rev-vdW-DF2//r2SCAN+rVV10 run on amorphous HfO2 with 6.7 F per nm², reaction Hf* + 4 F* + 2 Hhfac(g) → Hf vacancy + HfF2(hfac)2(g) + 2 HF(g) at a top Hf atom (originally bonded to 5 F and 1 O), 1.19 nm² cell (remark: r2SCAN+rVV10 missed its lab check on which materials etch; one patch of a glass that a learned potential made; the surface is metastable, as it has a lower form) finished: overall reaction energy per removed atom = 3.11 eV
DFT (r2SCAN) run on amorphous InGaZnO4 (cooled at 3 K/ps), O atom (bonded to 2 In, 1 Ga and 1 Zn; 3.76 Å from the defect) at an O vacancy holding one H (charge +1; as H on metal; the missing O was bonded to 1 In, 1 Ga and 2 Zn; nearest metals Ga at 1.9 Å, Zn at 2.1 Å, Zn at 2.5 Å, In at 2.6 Å and Ga at 3.5 Å) (remark: such values missed their lab check; a learned potential made the glass) finished: C_Q (e²qQ/h) of ¹⁷O = -3.22 MHz, ηQ = 0.81
DFT (PBEsol) run on α-cristobalite SiO2(101) surface with 4.9 single silanol groups per nm², band of the rock of CH3 bonded to N (mixed with the bend of CH bonded to two C and Hf; the 3rd highest in wavenumber of 3 such; 4 modes per cell) at the reacting site after the step O-H* + HfCp(NMe2)3 → O-Hf(C5H5)(NMe2)2* + HNMe2, in-plane cell area of 1.6 nm² (remark: not checked against measurements; the product may have lower forms; rough, from few k-points) finished: in-plane infrared intensity Ix + Iy per cell = 15 km/mol
r2SCAN molecular dynamics run on initially bare W(110), then modified (added F: 10.6 per nm²), recoil ejection of F from the surface, kick along the outward normal to the F atom, which has 2 F-W bonds to the surface and is outermost, 0.85 nm² cell at 0 K, one trajectory after a recoil of 5.636 eV finished: sphere-integrated magnetic moment on the F after 7.4 fs = 0.00 μ_B, sphere-integrated magnetic moment on the F after 16.26 fs = 0.00 μ_B, sphere-integrated magnetic moment on the F after 25.55 fs = 0.00 μ_B, sphere-integrated magnetic moment on the F after 39.61 fs = 0.44 μ_B, sphere-integrated magnetic moment on the F after 56.31 fs = 0.53 μ_B